Calculated properties

titanium cobalt silicide TiCoSi [P-62m, #189], Mn on the Ti site (Mn_Ti), Mn doping level: 16.7%
functional: DFT (PBEsol)
DOS near EF (about ±0.4 eV): 0.749 states/eV per atom
spin polarization ratio near the Fermi energy: -2.43 %
total spin moment per cell: 3.029 μ_B
highest spin moment of any atom: 2.297 μ_B

Al2 Cr1 Mn2 Mo2 W1 [P-4m2, #115]
functional: DFT (r2SCAN)
remark: doubtful
DOS near EF (about ±0.4 eV): 0.630 states/eV per atom
spin polarization ratio near the Fermi energy: 24.64 %
highest spin moment of any atom: 3.506 μ_B
energy relative to the composition-weighted average of MoCrMnAl and MoWMnAl in their F-43m forms: 4.663 meV/atom

Cu2 F2 S1 Se1 Sr2 [P4mm, #99], neutral F-site vacancy (V_F), 32-atom host supercell
functional: DFT (r2SCAN)
total spin moment per cell: 1 μ_B
highest spin moment of any atom: 0.035 μ_B

Rh-Pt-Zn compound RhPt2Zn3 [P4/mmm, #123], (101) facet, film thickness 11.4 Å
functional: vdW-DF3-opt2
DOS near EF (about ±0.2 eV): 0.374 states/eV per atom

W-Mo-Al compound WMoAl2 [P4mm, #99], (110) facet, film thickness 6.8 Å
functional: DFT (PBEsol)
work function Φ: 4.68 eV

Pb7 Se4 Te3 [Cm, #8], I on the Se site (I_Se) (site 4 of 4), 1 in every 12 substituted
functional: DFT (PBEsol)
lattice parameter along the a axis: 7.714 Å
unit-cell parameter b: 4.431 Å
lattice constant c: 25.46 Å
mean distance between the dopant and its 6 nearest neighbours: 3.329 Å
volume change per atom: 1.490 %

Ba-Mg-Ag compound BaMg6Ag4 [P-6m2, #187], neutral Mg-site vacancy (V_Mg) (11-fold site), 33 atoms per supercell, pure elements as reference
functional: r²SCAN+SOC
remark: doubtful: it includes the strain energy of another functional's geometry
E_form: 1.26 eV

zirconium titanium nitride Zr3TiN4 [P-1, #2], P on the N site (P_N) (next to 1 Ti and 5 Zr), 1 in every 16 substituted
functional: DFT (r2SCAN)
lattice parameter along the a axis: 3.233 Å
unit-cell parameter b: 5.582 Å
lattice constant c: 5.582 Å
mean distance between the dopant and its 6 nearest neighbours: 2.431 Å
volume change per atom: 3.421 %

CsCl-type PdIn, As on the In site (As_In), 1 in every 16 substituted
functional: DFT (PBEsol)
DOS near EF (about ±0.4 eV): 0.341 states/eV per atom

MoSi2-type Ti2Pd [I4/mmm, #139], Be on the Pd site (Be_Pd), 1 in every 9 substituted
functional: hybrid DFT (HSE06)
DOS near EF (about ±0.4 eV): 0.514 states/eV per atom

La-Pd-Sn compound LaPd4Sn2 [P42/mnm, #136], (001) facet, film thickness 10.6 Å
functional: DFT (PBEsol)
work function Φ: 4.17 eV

Fe5Si3 [P63/mcm], Sb substituting for Fe (15-fold site), 1 in 20
functional: DFT (PBEsol)
remark: doubtful
total spin moment per cell: 25.95 μ_B

Mg-Cu-Bi compound Mg14CuBi [P-6m2, #187], Mn on the Mg site (Mn_Mg) (next to 12 Mg), 1 in every 28 substituted
functional: PBEsol+SOC
DOS near EF (about ±0.4 eV): 0.451 states/eV per atom
total spin moment per cell: 3.215 μ_B
highest spin moment of any atom: 3.590 μ_B
maximum on-site orbital magnetic moment (absolute value): 0.011 μ_B

Zn2VO4 [Imma], Au substituting for Zn (4-fold site), 1 in 8
functional: DFT (r2SCAN)
substitution energy: 4.23 eV

hafnium copper carbide Hf3CuC [Cmcm, #63], (110) facet, film thickness 6.3 Å
functional: HSE12
DOS near EF (about ±0.2 eV): 0.426 states/eV per atom

TaMo3S6Se2 [P-6m2]
functional: MS-B86bl
DOS near EF (about ±0.4 eV): 0.199 states/eV per atom

Ge2Sb4STe7 [Cm], neutral Te vacancy (site 4 of 7), 42-atom cell, from the pure elements
functional: rVV10
E_form: 1.54 eV

S3 Se1 Zn4 [Cm, #8]
functional: DFT-LDA
remark: doubtful: it includes the strain energy of another functional's geometry
ΔEf: -0.82 eV atom⁻¹

Ca2Zr3O8 [C2/m]
functional: DFT-LDA
remark: doubtful
directional harmonic mean hole mass ⟨1/mh*⟩⁻¹: 1.964 mₑ

Ti-Pd compound Ti3Pd5 [P4/mmm, #123], Nb on the Pd site (Nb_Pd) (next to 9 Pd and 5 Ti), 1 in every 20 substituted
functional: HISS
DOS near EF (about ±0.4 eV): 0.463 states/eV per atom

Ba-Cu-Zn compound Ba2CuZn7 [P-4m2, #115]
functional: PET-MAD-S 1.6 (machine-learned potential)
remark: doubtful: it relaxed to a cell whose proportions differ from the given one's by over 8%
isotropic shear modulus μ (Hill approximation): 18.62 GPa
Young's modulus (Voigt–Reuss–Hill average): 49.11 GPa
elastic stiffness constant C11: 87.83 GPa
elastic stiffness constant C12: 14.62 GPa
elastic stiffness constant C13: 36.66 GPa
elastic stiffness constant C33: 56.04 GPa

MnNi5 [P-62m]
functional: optB88-vdW
calculated electronic band gap: 0.00 eV

As6 C1 In8 P1 [P1, #1], close dopant pair
functional: hybrid DFT (HSE06)
calculated maximum gap around the Fermi energy: 0.453 eV
calculated electronic gap between occupied and empty levels: 0.000 eV

Rh-Co-Ni compound RhCo5Ni4 [P1, #1]
functional: DFT-LDA
DOS near EF (about ±0.4 eV): 1.336 states/eV per atom
spin polarization ratio near the Fermi energy: -45.82 %
highest spin moment of any atom: 1.659 μ_B